When Au2AgCuIn2 [C2] is calculated with hybrid DFT (HSE06), the heat of formation is -0.11 eV atom⁻¹.
We ran rVV10 on ordered Mo0.5W0.5S3 [P4cc] and found that its heat of formation is -0.46 eV atom⁻¹.
When In2AlGaTe4 [C2] is calculated with hybrid DFT (HSE06) (remark: doubtful: it includes the strain energy of another functional's geometry), the heat of formation is -0.36 eV atom⁻¹.
When LiYTe2 [P-3m1] is calculated with DFT (r2SCAN), the heat of formation is -1.56 eV atom⁻¹.
When ScIn3S6 [R3] is calculated with DFT (r2SCAN), the heat of formation is -1.11 eV atom⁻¹.
We ran RPA@r²SCAN on Hf2SiB6 [P6/mmm] and found that its heat of formation is -0.35 eV atom⁻¹.
We ran DFT (r2SCAN) on V6PdSb [Pm-3] and found that its heat of formation is -0.15 eV atom⁻¹.
We ran DFT (LDA) on SrYAl2Ga2 [Imm2] and found that its heat of formation is -0.47 eV atom⁻¹.
Measurements on In2O3 (Ia-3) find a formation enthalpy of -222.47 kcal/mol (298 K). We ran rev-vdW-DF2 on indium oxide [Pnma] (remark: doubtful: it includes the strain energy of another functional's geometry) and found that its heat of formation is -1.54 eV atom⁻¹.
We ran PET-MAD-S 1.6 (machine-learned potential) on SrCaLi [P4/nmm] and found that its heat of formation is 0.05 eV atom⁻¹.
We ran DFT (r2SCAN) on Ga3Al3As4Sb2 [Cm] and found that its heat of formation is -0.39 eV atom⁻¹.
When BaSr2NiS4 [C2/c] is calculated with DFT-PBEsol (remark: not the ground state), the heat of formation is -1.61 eV atom⁻¹.
When Sr2ScNbO6 [C2/m] is calculated with DFT (LDA) (remark: doubtful: it includes the strain energy of another functional's geometry), the heat of formation is -3.53 eV atom⁻¹.
When In3BN4 [P-43m] is calculated with RPA@r²SCAN, the heat of formation is -0.01 eV atom⁻¹.
We ran MACE-MPA-0 (machine-learned potential) on L10 NiPd and found that its heat of formation is 0.07 eV atom⁻¹.
When Sn6SiO8 [F-43m] is calculated with hybrid DFT (HSE06), the heat of formation is -1.59 eV atom⁻¹.